Relaxed structures from a DFT study of the gas-phase ligand exchange MoHCp(CO)3 + AlCl3 → MoHCl(CO)3 + AlCpCl2

They can include metastable forms and fragments. Learned potentials proposed many of the starting structures.

A free molecule (3 C, 1 Cl, 1 H, 1 Mo and 3 O atoms, singlet), relaxed in ωB97X-D3(BJ):
9
pbc="F F F"
Mo 0.537 -0.391 -0.544
C -0.141 -0.805 1.236
O -0.538 -1.051 2.282
C -1.387 -0.199 -0.839
O -2.513 -0.115 -1.037
C 0.939 1.28 0.391
O 1.211 2.253 0.933
Cl 1.959 -2.036 -1.269
H -0.066 1.064 -1.152

An intermediate (1 Al, 8 C, 3 Cl, 6 H, 1 Mo and 3 O atoms, singlet), relaxed in ωB97X-D3(BJ):
22
pbc="F F F"
Mo -0.037 -0.418 -1.346
C 0.451 -0.933 1.341
H 0.704 -1.97 1.115
C 1.164 0.191 0.933
H 2.121 0.199 0.407
C 0.589 1.372 1.604
H 1.264 2.163 1.961
C -0.454 0.834 2.48
H -1.078 1.44 3.141
C -0.569 -0.517 2.275
H -1.308 -1.178 2.73
C 1.513 -1.595 -1.541
O 2.416 -2.3 -1.636
C -0.963 -0.461 -3.093
O -1.498 -0.505 -4.102
C -0.968 -2.133 -1.108
O -1.517 -3.132 -0.989
H 0.9 -0.506 -2.731
Al -0.421 2.273 0.138
Cl -1.096 4.22 0.519
Cl 0.813 2.059 -1.65
Cl -2.026 0.9 -0.446
